Computed values

crystal & space group & case & functional & α²F-weighted log-average phonon energy from r2SCAN, including any correction for SOC [meV] & clean-limit λ_L (r2SCAN, SOC-corrected where applicable) [nm] & intrinsic coherence length ξ_0 (r²SCAN, SOC-corrected where applicable) [nm] & λ⟨ω²⟩ (r2SCAN, with any SOC correction) [meV²] \\
\hline
ordered Sr0.5Ca0.5Si2 & I-4m2 & spin-orbit: if heavy & DFT-r2SCAN & 20.8 & 60 & 2012 & 272 \\